Simulation summary

Zn3P2(100) covered by rhombohedral BaTiO3(11-20) by r2SCAN+rVV10 → interface separation energy 1.12 J m⁻², closest atomic contact across the interface 1.96 angstrom, interfacial dipole -1.51 eV
Ir(001) in contact with La2O3(0001) (A-type sesquioxide type) by r2SCAN+rVV10 (remark: this method failed a lab check: a work of adhesion's change between two substrates) → work of interfacial separation per unit area 1.65 J m⁻², W_ad (capped at 2γ_metal) 1.65 J m⁻², contact angle (CA) 122 deg
Fm-3m LiBr(100) on P42/nmc HfO2(001) by r2SCAN+rVV10 → interface separation energy 0.611 J m⁻², closest atomic contact across the interface 1.88 angstrom, interfacial dipole 0.0540 eV
PbCl2(001) covered by RbErO2(10-14) by r2SCAN+rVV10 → interface separation energy 0.760 J m⁻², closest atomic contact across the interface 2.28 angstrom, interfacial dipole -1.66 eV
MgAl2O4(111) covered by BaZnO2(0001) by r2SCAN+rVV10 → interface separation energy 3.14 J m⁻², closest atomic contact across the interface 1.74 angstrom, interfacial dipole 1.57 eV
Fm-3m Ir(110) on Cmcm ZrSi2(021), fit 4 by r2SCAN+rVV10 → interface separation energy 5.01 J m⁻², closest atomic contact across the interface 2.21 angstrom, contact potential across the interface 0.155 eV
KHoS2(0001) covered by YVO4(100) by r2SCAN+rVV10 → interface separation energy 0.317 J m⁻², closest atomic contact across the interface 2.73 angstrom, interfacial dipole 2.68 eV
triclinic HfZrO4(001) [baddeleyite (001)] covered by PbF2(111) by r2SCAN+rVV10 → interface separation energy 1.56 J m⁻², closest atomic contact across the interface 2.13 angstrom, interfacial dipole -1.44 eV
Ge2ON2(010) covered by BeO(10-10) by r2SCAN+rVV10 → interface separation energy 1.35 J m⁻², closest atomic contact across the interface 1.74 angstrom, interfacial dipole -0.934 eV
monoclinic BiVO4(110) covered by Ag(111) by r2SCAN+rVV10 (remark: this method failed a lab check: work of separation) → interface separation energy 0.657 J m⁻²
ScPO4(110) covered by monoclinic Ga2O3(100) by r2SCAN+rVV10 → interface separation energy 0.614 J m⁻², closest atomic contact across the interface 2.04 angstrom, interfacial dipole -0.149 eV
I41/amd TiO2(112) on P42/nmc ZrO2(100), fit 2 by r2SCAN+rVV10 → interface separation energy 1.38 J m⁻², closest atomic contact across the interface 1.78 angstrom, interfacial dipole 1.52 eV
CoCr2O4(100) covered by ZnFe2O4(100) by r2SCAN+rVV10 → interface separation energy 5.02 J m⁻², closest atomic contact across the interface 1.94 angstrom, interfacial dipole 0.297 eV
AlSb(110) covered by IrO2(100) by r2SCAN+rVV10 (remark: this method failed a lab check: work of separation) → interface separation energy 2.70 J m⁻²
PbS(100) covered by BaSnO3(100) by r2SCAN+rVV10 → interface separation energy 1.74 J m⁻², closest atomic contact across the interface 2.51 angstrom, interfacial dipole 0.0712 eV
hexagonal CuI(10-10) covered by TaAs2(10-1) by r2SCAN+rVV10 (remark: this method failed a lab check: work of separation) → interface separation energy 0.625 J m⁻²
Bi(01-12) covered by BaNbO3(100), coincidence cell 2 by r2SCAN+rVV10 → interface separation energy 0.918 J m⁻², closest atomic contact across the interface 3.49 angstrom, contact potential across the interface -1.89 eV
Sc2Si2O7(010) covered by cubic TaN(100) by r2SCAN+rVV10 (remark: this method failed a lab check: work of separation) → interface separation energy 2.07 J m⁻²
NbTe4(100) covered by Au(110), coincidence cell 2 by r2SCAN+rVV10 → interface separation energy 1.07 J m⁻², closest atomic contact across the interface 2.64 angstrom, contact potential across the interface 0.213 eV
AlInP2(001) [zincblende (100)] covered by MgS(100) by r2SCAN+rVV10 → interface separation energy 0.489 J m⁻², closest atomic contact across the interface 2.63 angstrom, interfacial dipole -0.528 eV
AlGaN2(010) [wurtzite (10-10)] covered by Cu3Al(100), coincidence cell 3 by r2SCAN+rVV10 (remark: this method failed a lab check: work of separation) → interface separation energy 2.30 J m⁻²
NiSi(001) covered by YMg(100) by r2SCAN+rVV10 → interface separation energy 3.52 J m⁻², closest atomic contact across the interface 2.67 angstrom, contact potential across the interface -1.76 eV
ThO2(111) covered by LaOF(101) by r2SCAN+rVV10 → interface separation energy 1.82 J m⁻², closest atomic contact across the interface 2.38 angstrom, interfacial dipole -0.146 eV
cubic PbTiO3(100) covered by SnF4(001) by r2SCAN+rVV10 → interface separation energy 0.572 J m⁻², closest atomic contact across the interface 2.21 angstrom, interfacial dipole 0.899 eV